DFT results

Within DFT (PBE), ZrNiGe₂ (Pmn2₁) is found to have a longest Ni bond length in the first coordination shell of 2.500 Å.

Ta2WMoSe8 (P3m1) (+1.5% biaxial strain in the (0001) plane) was studied in PBE+D3(BJ), where its energy relative to the unstrained structure equals 5.807 meV atom⁻¹ and its direction-averaged in-plane stress σ_ip (positive for tension) equals 3.075 GPa.